According to DFT-r2SCAN, rhombohedral CaNiPt₂ (R3̄m) has an average net Bader charge per Ca atom of 1.42 e, an average net Bader charge per Ni atom of 0.12 e and an average net Bader charge per Pt atom of -0.77 e.
According to DFT-r2SCAN, tetragonal H₄Li₂Pt (I4/mmm) has an average net Bader charge per Li atom of 0.90 e, an average net Bader charge per Pt atom of -0.40 e and an average net Bader charge per H atom of -0.35 e.
According to r²SCAN+rVV10, monoclinic BrInO₃Te (P2₁/c) has an average net Bader charge per In atom of 1.93 e, an average net Bader charge per Te atom of 2.41 e, an average net Bader charge per Br atom of -0.59 e and an average net Bader charge per O atom of -1.25 e.
According to r²SCAN+U, rhombohedral INa₃Ni₃O₈ (R3̄m) has an average net Bader charge per Na atom of 0.87 e, an average net Bader charge per Ni atom of 1.30 e, an average net Bader charge per I atom of 3.54 e and an average net Bader charge per O atom of -1.26 e.
At the r²SCAN+rVV10 level, tetragonal BiSn (P4/nmm) shows an average net Bader charge per Sn atom of 0.16 e and an average net Bader charge per Bi atom of -0.16 e.
At the r²SCAN+rVV10 level, InSnO2F (P4mm) shows an average net Bader charge per In atom of 1.99 e, an average net Bader charge per Sn atom of 1.44 e, an average net Bader charge per O atom of -1.31 e and an average net Bader charge per F atom of -0.82 e.
According to DFT-r2SCAN, orthorhombic La₆Zn₅ (Immm) has an average net Bader charge per La atom of 1.03 e and an average net Bader charge per Zn atom of -1.23 e.
According to DFT-r2SCAN, tetragonal AuC₂K (P4/mmm) has an average net Bader charge per K atom of 0.85 e, an average net Bader charge per Au atom of 0.14 e and an average net Bader charge per C atom of -0.49 e.
At the r²SCAN+rVV10 level, monoclinic Cu₂GeHgSe₂Te₂ (C2) shows an average net Bader charge per Cu atom of 0.32 e, an average net Bader charge per Hg atom of 0.27 e, an average net Bader charge per Ge atom of 0.68 e, an average net Bader charge per Te atom of -0.23 e and an average net Bader charge per Se atom of -0.57 e.
According to DFT-r2SCAN, Ti4NbN5 (C2/m) has an average net Bader charge per Ti atom of 1.83 e, an average net Bader charge per Nb atom of 1.83 e and an average net Bader charge per N atom of -1.83 e.
According to DFT-r2SCAN, orthorhombic AgBaSn₂ (Cmcm) has an average net Bader charge per Ba atom of 1.28 e, an average net Bader charge per Ag atom of -0.53 e and an average net Bader charge per Sn atom of -0.38 e.
At the DFT-r2SCAN level, tetragonal CdF₆Tl₂Zn (P4/mmm) shows an average net Bader charge per Tl atom of 0.89 e, an average net Bader charge per Cd atom of 1.50 e, an average net Bader charge per Zn atom of 1.51 e and an average net Bader charge per F atom of -0.80 e.
According to DFT-r2SCAN, trigonal H₁₄O₂Sr₉ (P3̄) has an average net Bader charge per Sr atom of 1.52 e, an average net Bader charge per O atom of -1.49 e and an average net Bader charge per H atom of -0.77 e.
According to DFT-r2SCAN, hexagonal HfScTi (P6̄m2) has an average net Bader charge per Sc atom of 1.01 e, an average net Bader charge per Hf atom of -0.47 e and an average net Bader charge per Ti atom of -0.54 e.
According to r²SCAN+rVV10, Nb2Sb2S7 (Imm2) has an average net Bader charge per Nb atom of 1.80 e, an average net Bader charge per Sb atom of 1.14 e and an average net Bader charge per S atom of -0.84 e.
According to DFT-r2SCAN, tetragonal Ge₂InPt₇ (I4/mmm) has an average net Bader charge per Pt atom of -0.41 e, an average net Bader charge per In atom of 1.16 e and an average net Bader charge per Ge atom of 0.86 e.
At the DFT-r2SCAN level, ScMn2Si2 (I4/mmm) shows an average net Bader charge per Sc atom of 1.60 e, an average net Bader charge per Mn atom of 0.12 e and an average net Bader charge per Si atom of -0.92 e.
At the DFT-r2SCAN level, CsAu(NH3) (C2/c) shows an average net Bader charge per Cs atom of 0.79 e, an average net Bader charge per Au atom of -0.72 e, an average net Bader charge per N atom of -1.20 e and an average net Bader charge per H atom of 0.38 e.
At the DFT-r2SCAN level, orthorhombic CaNi₅P₃ (Cmcm) shows an average net Bader charge per Ca atom of 1.43 e, an average net Bader charge per Ni atom of 0.08 e and an average net Bader charge per P atom of -0.61 e.
At the DFT-r2SCAN level, BaCa2YPd (P4/mmm) shows an average net Bader charge per Ba atom of 0.60 e, an average net Bader charge per Ca atom of 1.18 e, an average net Bader charge per Y atom of 0.25 e and an average net Bader charge per Pd atom of -3.21 e.
At the r²SCAN+rVV10 level, monoclinic AcAs₄PaSr₂ (P2/m) shows an average net Bader charge per Sr atom of 1.43 e, an average net Bader charge per Ac atom of 1.81 e, an average net Bader charge per Pa atom of 1.93 e and an average net Bader charge per As atom of -1.65 e.
At the r²SCAN+rVV10 level, Na2RaP2 (I4/mmm) shows an average net Bader charge per Na atom of 0.78 e, an average net Bader charge per Ra atom of 1.33 e and an average net Bader charge per P atom of -1.44 e.
At the DFT-r2SCAN level, ScCuZn (P-62m) shows an average net Bader charge per Sc atom of 1.56 e, an average net Bader charge per Cu atom of -1.10 e and an average net Bader charge per Zn atom of -0.45 e.
At the DFT-r2SCAN level, rhombohedral HfP₂Y (R3̄m) shows an average net Bader charge per Y atom of 1.77 e, an average net Bader charge per Hf atom of 1.88 e and an average net Bader charge per P atom of -1.82 e.